Computed values

According to rev-vdW-DF2//r2SCAN+rVV10, the reaction Mo(cht)(CO)3 → Mo(cht)(CO)2* + CO* (Mo(cht)(CO)3 = tricarbonyl(cycloheptatriene)molybdenum) on clean C54-TiSi₂(001) surface (1.57 nm² cell) (remark: not checked against measurements; other bonds change too; the slab has a lower form) has a reaction energy (from the separated reactants to the adsorbed products) of -3.05 eV.